| Crystal | Symmetry | Case | Theory | Remark | CBM depth below vacuum [eV] |
|---|---|---|---|---|---|
| cubic barium calcium molybdenum oxide (Ba$_{2}$CaMoO$_{6}$) | Fm$\bar{3}$m, No. 225 | (100)-oriented surface, outermost layer CaMoO$_{4}$, subsurface O, from the bulk band edges | r²SCAN | - | 3.16 |
| (010) monoclinic BaIn$_{2}$(P$_{2}$O$_{7}$)$_{2}$ surface | C2/c, No. 15 | outermost layer half a plane of O, subsurface half a plane of Ba, 2 P, half a plane of O and 2 O, from the bulk band edges | r²SCAN | - | 1.95 |
| DyAlO3 | Pnma | (001) surface, ending in 2 O over O, from the bulk band edges | r²SCAN | 4f levels left out | 0.51 |
| C9H7BrCuN3O2 | P-1 | (103) surface, ending in 2 H over CuH, from the bulk band edges | HSE | - | 2.98 |